When an O vacancy near the interface of Al2O3 on In-terminated InP(001) (5.8 Å into the amorphous Al2O3 from interface 2, the lower cation-terminated (001) face of InP against Al2O3, at a site bonded to 3 Al) is calculated with HISS (remark: one site in one model; a nearby site is lower; a lower state of another sort isn't counted; not converged with the cell's size; a lower structure may be missing; the same calculation in HSE06 missed its lab check), the Hubbard U of the defect level, U_eff, with q = +1 as the middle charge state is 0.10 eV.

We ran PBEsol on rescaled r2SCAN geometries on an added carbon atom in amorphous W36Si14N50 (single-cell result, rate-determining transition state of the easiest path percolating through the periodic cell, local environment N 1.96, W 1.97, W 2.09, W 2.13 Å, without zero-point energy) (remark: not checked against measurements; a cell of the glass isn't fully settled; the settled glass's own saddles weren't calculated, which makes the barrier unsure; a most stable site has a host atom moved to another place, and a lower one may have been missed; for H in metallic glasses such barriers are mostly above the measured ones; a learned potential made the glass) and found that its diffusion energy barrier is 3.44 eV.

We ran r²SCAN on grain-boundary P in fcc Cu (Σ9 asymmetric tilt, planes (111)/(-1-15), axis [1-10]) (one solute per 1.00 nm² of boundary area) (remark: not checked against measurements) and found that its energy change on moving the solute from a substitutional site in bulk Cu to its most stable site on either fracture surface is -1.28 eV.

When the band of the antisymmetric C-H stretch of CH3 bonded to O (6 modes per cell) at the reacting site after the step O-H* + Si(nPr)(OMe)3 → O-Si(OMe)3* + C3H8 on amorphous SiO2 slab bearing 4.1 OH per square nanometer of surface (simulation cell of 1.5 nm²) is calculated with PBEsol (remark: not checked against measurements; one small patch, and a learned potential made the glass; the product may have lower forms), the out-of-plane IR intensity per cell is 49 km/mol.